Simulation summary

wurtzite AlN (space group P63mc), silicon-oxygen pair (SiAl–ON), Cs-symmetric defect, net charge 0 by RPBE at r²SCAN's lattice => interatomic distance d_O–Al from the defect O, averaged over 3 adjacent Al atoms 1.803 Å, interatomic distance d_Si–N from the defect Si, averaged over 3 adjacent N atoms 1.854 Å